We ran a constant relaxation time in r²SCAN with spin-orbit coupling on hexagonal LaMgGa in P-62m, No. 189 (temperature: 300, doping: 20) and found that its Seebeck coefficient with 10²⁰ electrons per cm³ at 300 K from the bands alone is -34 μV/K and its Seebeck coefficient with 10²⁰ holes per cm³ at 300 K from the bands alone is -12 μV/K.
We ran a constant relaxation time in r²SCAN with spin-orbit coupling on rhombohedral Ag3BiSe3 in R3c, No. 161 (temperature: 300, doping: 20) and found that its Seebeck coefficient with 10²⁰ electrons per cm³ at 300 K from the bands alone is -146 μV/K and its Seebeck coefficient with 10²⁰ holes per cm³ at 300 K from the bands alone is 55 μV/K.
When SrCd2Sb2 in P-3m1 (temperature: 300, doping: 20) is calculated with a constant relaxation time in r²SCAN with spin-orbit coupling, the Seebeck coefficient with 10²⁰ electrons per cm³ at 300 K from the bands alone is -39 μV/K and the Seebeck coefficient with 10²⁰ holes per cm³ at 300 K from the bands alone is 79 μV/K.
When monoclinic Sc8OsAu2 in C2/m, No. 12 (temperature: 300, doping: 20) is calculated with a constant relaxation time in r²SCAN with spin-orbit coupling, the Seebeck coefficient with 10²⁰ electrons per cm³ at 300 K from the bands alone is -28 μV/K and the Seebeck coefficient with 10²⁰ holes per cm³ at 300 K from the bands alone is 36 μV/K.
When rhombohedral InSb3Te6 in R-3m, No. 166 (temperature: 300, doping: 20) is calculated with a constant relaxation time in r²SCAN with spin-orbit coupling, the Seebeck coefficient with 10²⁰ electrons per cm³ at 300 K from the bands alone is -29 μV/K and the Seebeck coefficient with 10²⁰ holes per cm³ at 300 K from the bands alone is 153 μV/K.
When telluronevskite (Bi3TeSe2) (temperature: 300, doping: 20) is calculated with a constant relaxation time in r²SCAN with spin-orbit coupling, the Seebeck coefficient with 10²⁰ electrons per cm³ at 300 K from the bands alone is -93 μV/K and the Seebeck coefficient with 10²⁰ holes per cm³ at 300 K from the bands alone is 110 μV/K.